formula, space group, theory, computed minimum vertical gap between the valence and conduction bands [eV]
CsScSe2, P63/mmc, HSE06, 2.99